First-principles data

r²SCAN predicts that Bi-doped Σ9 (114)[1-10] symmetric tilt grain boundary in bcc Mo (solute concentration at the boundary of 1 atom/0.84 nm²) (remark: not checked against measurements) has a segregation energy to the free surface, referenced to a substitutional solute in bulk Mo, without solute migration to another surface site after cleavage (negative favours segregation) of -4.01 eV.